Computed values

Ag$_3$Cu (P4/mmm)
functional: r²SCAN+SOC
E$_{form}$: 0.06 eV atom⁻¹